Q: What does r²SCAN+rVV10 give for the (116) face of PbCs2Cl2F2 in No. 139?
A: The surface energy is 0.26 J/m².

Task: estimate the HSEsol result for P in Cmc21.
Answer: formation enthalpy 0.01 eV per atom
Measurements on P (red, triclinic) find a formation enthalpy of -17.6 kJ/mol (298 K).

Task: estimate the r²SCAN+rVV10 result for CdNd2Te4 in No. 227.
Answer: formation enthalpy -1.32 eV per atom

Task: estimate the r²SCAN result for Au5Gd3O12 in No. 15.
Answer: theoretical density 10.20 g/cm^3, E_hull (compound itself excluded from the hull) 14 meV/atom and E_coh per atom 4.72 eV per atom

Q: What does HSE give for N6H24Zn6RhF21 in No. 148?
A: The calculated bandgap is 4.52 eV.

Task: estimate the Ziman's formula (on r²SCAN's electron-phonon coupling, with PBEsol's spin-orbit correction) result for Th4C3As in No. 166 (spin-orbit: if heavy).
Answer: r2SCAN phonon-limited temperature coefficient of resistivity α at 300 K with any correction for spin-orbit coupling 0.403 % per K

Q: What does r²SCAN+rVV10 give for HfBeSe2 in No. 186 (temperature: 300)?
A: The c-axis κ_lat at 300 K from first-principles Boltzmann transport (r²SCAN) is 15.49 W/mK.

Task: estimate the r²SCAN result for the (10-11) face of CuNi4Co3Si16 in No. 166 (spin polarisation off).
Answer: surface energy 1.28 J/m²